DFT results

open-framework silicon (Si24), uniaxially strained by +1.6% along [001], zero transverse strain; HSE06 hybrid DFT; mean electron mass 0.29 electron masses [experiment: unstrained Si (phase not stated): electron mass = 0.19 m_e (light electrons (smaller of two masses))]
ordered In0.5Ga0.5N (space group P3m1, No. 156); r2SCAN meta-GGA; bulk modulus 160 GPa
Zr4InBi (space group Cmmm, No. 65), (100) biaxial strain, ε = +2%; MACE-MPA-0 (machine-learned potential); volume 23.4 Å³ per atom
TaNbTe4 (space group R3m); DFT-LDA; calculated band gap 0.00 eV